Simulation summary

compound & space group & case & functional & remark & ¹⁷⁷Hf Fermi contact hyperfine interaction [MHz] & dipolar ¹⁷⁷Hf hyperfine coupling constant T (A∥ = a$_{iso}$ + 2T) [MHz] \\
\hline
monoclinic HfO$_{2}$ & P2$_{1}$/c & F$_{\mathrm{i}}$-H$_{\mathrm{i}}$ associate, charge +1, spin 1/2, about C1 symmetry, nucleus: Hf with 7 O at 2.07 to 2.20 Å, 2.17 Å from the atom with the most spin & r2SCAN on HSE06 geometries & the isotropic part lacks core polarization & -18.7 & -0.77 \\
HfZrO$_{4}$ & Pc & V$_{\mathrm{O}}$, polar orthorhombic phase, Hf and Zr in alternate (001) planes, charge -1, spin 1/2, on the O site with 2 Hf and 2 Zr at a mean 2.19 Å, about C1 symmetry, nucleus: Hf with 7 O at 2.04 to 2.23 Å, 3.93 Å from the atom with the most spin & HSE06 hybrid DFT & hardly checked against measurements for such a metal; the isotropic part lacks core polarization & 7.77 & 0.36 \\
HfSiO$_{4}$ & I4$_{1}$/amd & V$_{\mathrm{Hf}}$, charge -3, spin 1/2, about Cs symmetry, nucleus: Hf with 8 O at 2.08 to 2.30 Å, 4.23 Å from the atom with the most spin & r2SCAN on HSE06 geometries & this charge is never the stable one; the isotropic part lacks core polarization & -1.35 & 0.15 \\